Calculated properties

* cesium chromium phosphide (Cs₂CrP₂) [P1̄]: HSE06+D3 theoretical band gap 0.00 eV
* rubidium lithium scandium fluoride (Rb₂LiScF₆) [Fm3̄m]: evGW0 theoretical band gap 12.47 eV